r²SCAN+rVV10 run on Ba2 Co1 Se6 Ta1 in C2/m, no. 12 finished: ρ_calc = 6.53 g/cm³, energy relative to competing phases = 17 meV per atom, E_coh = 4.76 eV/atom
r²SCAN run on O4 Rh1 Ta1 in I4₁md, no. 109 finished: ρ_calc = 8.58 g/cm³, E_coh = 6.31 eV/atom
r²SCAN+U run on Al1 Gd1 O6 W1 in P312, no. 149 finished: ρ_calc = 7.12 g/cm³
r²SCAN+U+rVV10 run on WCl₃ (tungsten(III) chloride) in R3̄, no. 148 finished: ρ_calc = 5.03 g/cm³, energy relative to competing phases = -142 meV per atom
r²SCAN run on SmVO4 in I41/a finished: ρ_calc = 5.90 g/cm³
r²SCAN+rVV10 run on BaZnOS (barium zinc oxysulfide) in Cmcm, no. 63 finished: ρ_calc = 5.42 g/cm³, energy relative to competing phases = -39 meV per atom, E_coh = 4.55 eV/atom
r²SCAN run on ordered Hf₀.₅Ti₀.₅O₂ in P2/c, no. 13 finished: ρ_calc = 6.33 g/cm³, energy relative to competing phases = 38 meV per atom, E_coh = 7.26 eV/atom; vs observed: Hf0.5Ti0.5O2 (Pbcn): density = 7.21 g/cm³
r²SCAN run on F6 Mn1 Pt1 in R3̄, no. 148 finished: ρ_calc = 5.70 g/cm³, E_coh = 3.88 eV/atom; vs observed: density = 5.64 g/cm³ (LiSbF6 type, powder)
r²SCAN run on CdSnO3 in Pnma finished: ρ_calc = 7.65 g/cm³, energy relative to competing phases = 9 meV per atom, E_coh = 4.21 eV/atom; vs observed: density = 7.615 g/cm³ (perovskite type, X-ray cell volume)
r²SCAN run on CaAl2P2 in R-3m finished: ρ_calc = 2.42 g/cm³, energy relative to competing phases = 29 meV per atom, E_coh = 4.09 eV/atom
r²SCAN run on Co3 Gd1 Si2 in P6/mmm, no. 191 finished: ρ_calc = 8.00 g/cm³, E_coh = 5.14 eV/atom, electronic DOS g(EF) = 0.38 per eV per atom
r²SCAN+U run on Fe2O3 in C2 finished: ρ_calc = 4.86 g/cm³; vs observed: Fe2O3 (hematite, R-3c): density = 5.12 g/cm³